Calculated properties

monoclinic ZrO₂, nearest-neighbor F(O)–Cl(O) pair, charge +1, spin 1/2, on the O site with 3 Zr at a mean 2.09 Å and the O site with 3 Zr at a mean 2.09 Å, about C1 symmetry, nucleus: Zr with 7 O at 2.05 to 2.26 Å, 3.23 Å from the atom with the most spin | r2SCAN on HSE06 geometries (remark: hardly checked against measurements for such a metal; much of the isotropic part may be the PAW potential's error; the isotropic part is numerically unsure by about 3 MHz; the orbital term is left out, and may be large; the isotropic part lacks core polarization; in a test radical the isotropic part was over 25% off the all-electron value) | isotropic ⁹¹Zr hyperfine coupling a 6.49 MHz